When CH2CCH2* on Ru(0001) is calculated with optB88-vdW//rev-vdW-DF2 (remark: the same calculation in rev-vdW-DF2 missed its lab check), the binding energy to the surface (negative if bound) is -2.42 eV and the ΔEf [CH4(g)/H2(g) reference] is 2.22 eV.
When SF6 on 1 ML H-capped 4H-SiC(0001) (one H atop each top Si) (coverage 1.02 per nm², intact) is calculated with ωB97M-V//r2SCAN+rVV10 (remark: not checked against measurements), the ΔE_ads (negative means binding) is -0.19 eV.
When BCl3 on the pristine trigonal α-quartz SiO2 (0001) surface closed by siloxane bridges (coverage 0.70 per nm², intact) is calculated with RPBE-D3//r2SCAN+rVV10 (remark: not checked against measurements), the ΔE_ads (negative means binding) is -0.33 eV.
When HCl on CoSi2(111) with Si termination and an Cl precoverage of 8.1 per nm² (1.12 nm² cell) is calculated with rev-vdW-DF2 (remark: this method missed its lab check on clean surfaces; the surface itself rearranges), the binding energy to the surface (negative if bound) is -0.14 eV and the change in adsorption energy relative to the clean surface (positive = weaker binding) is 0.08 eV.